Calculations on ZrTiSe$_2$S$_2$ in P$\bar{3}$m1, trigonal (m/n superlattice, m = 2, n = 2) with rev-vdW-DF2 yield a volume of 22.1 Å³ per atom.
With EAM (force field), we obtain for Co$_2$NiPtCu$_4$ in P4mm, tetragonal (m/n superlattice, m = 1, n = 1) a volume of 11.8 Å³ per atom.
With Stillinger-Weber (force field), we obtain for Zn$_2$SSe in P$\bar{4}$m2, tetragonal a volume of 21.5 Å³ per atom.
With PBE, we obtain for HfTiTa$_2$N$_4$ in P2/m, monoclinic a volume of 10.6 Å³ per atom.